| Formula | Method | Calculated minimum direct energy gap [eV] |
|---|---|---|
| cubic PbZrO$_{3}$ | HSEsol | 3.369 |